Simulation summary

According to HSE06 on r²SCAN geometries, an O atom (bonded to 3 Ga; to 1 In and 2 Ga without the defect; 3.38 Å from the defect) at interstitial H (charge -1; as a hydroxyl; nearest metals Ga at 2.2 Å, Ga at 2.3 Å, Ga at 2.6 Å, Zn at 2.7 Å and Ga at 2.8 Å) in amorphous InGaZnO$_{4}$ cooled from the melt at 270 K/ps (remark: such values missed their lab check; a learned potential made the glass; metals trap two of the electrons, and in HSE06 such forms are almost never as stable as charge +1; includes a lasting rearrangement of the glass) has a ¹⁷O quadrupole coupling constant (C_Q) of 5.78 MHz.